First-principles data

crystal & space group & functional & remark & K/G & longitudinal sound velocity [km s⁻¹] & transverse acoustic velocity [km s⁻¹] & average sound velocity [km s⁻¹] & Debye temperature T$_{D}$ [K] & κ$_{L}$,min [W m-1 K-1] \\
\hline
half-Heusler HoNiBi & - & r2SCAN & - & 1.60 & 3.91 & 2.28 & 2.53 & 269 & 0.60 \\
LiBC$_{4}$O$_{8}$ & Pnma & r2SCAN & - & 1.39 & 4.28 & 2.59 & 2.87 & 380 & 1.0 \\
C30H22Co2N4O10 & P-1 & r2SCAN+rVV10 & - & 2.35 & 4.17 & 2.17 & 2.43 & 342 & 1.1 \\
Sr-Sn compound SrSn$_{3}$ & R$\bar{3}$m & r2SCAN & metallic, and in good metals electrons carry most of the heat & 2.10 & 2.74 & 1.48 & 1.65 & 159 & 0.33 \\
rhodium hafnium sulfide (RhHf$_{3}$S$_{6}$) & R$\bar{3}$ & r2SCAN & metallic, and in good metals electrons carry most of the heat & 1.55 & 4.33 & 2.55 & 2.83 & 312 & 0.72 \\
Ge$_{2}$ON$_{2}$ & Imm2 & r2SCAN & - & 1.43 & 5.99 & 3.60 & 3.98 & 494 & 1.3 \\
rubidium calcium tribromide & Pnma & r2SCAN+rVV10 & - & 2.23 & 3.19 & 1.69 & 1.89 & 173 & 0.35 \\
hafnium zirconium carbide (HfZr$_{2}$C$_{2}$) & Immm & r2SCAN & metallic, and in good metals electrons carry most of the heat & 1.51 & 6.25 & 3.71 & 4.11 & 491 & 1.2 \\
Ba-Pd-Al compound BaPd$_{2}$Al$_{5}$ & Immm & r2SCAN & metallic, and in good metals electrons carry most of the heat & 1.52 & 5.18 & 3.07 & 3.40 & 374 & 0.86 \\
barium aluminum antimonide (Ba$_{2}$AlSb$_{2}$) & Ibam & r2SCAN+rVV10 & metallic, and in good metals electrons carry most of the heat & 2.12 & 3.35 & 1.81 & 2.02 & 181 & 0.35 \\
MoNF$_{3}$ & P$\bar{1}$ & r2SCAN+rVV10 & - & 1.61 & 3.16 & 1.84 & 2.04 & 248 & 0.63 \\
La-Y-Ag-Sn compound LaYAg$_{2}$Sn$_{2}$ & P3m1 & r2SCAN & metallic, and in good metals electrons carry most of the heat & 1.73 & 4.14 & 2.37 & 2.63 & 267 & 0.57 \\
calcium lanthanum silicide (CaLa$_{3}$Si$_{8}$) & P$\bar{4}$m2 & r2SCAN & metallic, and in good metals electrons carry most of the heat & 1.76 & 5.55 & 3.16 & 3.51 & 375 & 0.85 \\
Sc-Mg-Hf compound Sc$_{3}$Mg$_{2}$Hf & P4/mmm & r2SCAN & metallic, and in good metals electrons carry most of the heat & 1.64 & 4.96 & 2.88 & 3.19 & 332 & 0.73 \\
Ba-Sr compound Ba$_{13}$Sr$_{3}$ & Amm2 & r2SCAN & metallic, and in good metals electrons carry most of the heat & 1.48 & 2.31 & 1.38 & 1.53 & 113 & 0.17 \\
Ca-Rh-Sn compound Ca$_{2}$Rh$_{2}$Sn & C2/c & r2SCAN & metallic, and in good metals electrons carry most of the heat & 2.40 & 4.40 & 2.28 & 2.55 & 270 & 0.63 \\